{"compound": "2H-SiC", "method": "PBE", "remark": "doubtful: it includes the strain energy of another functional's geometry", "energy relative to the R3m structure [meV/atom]": 3.45}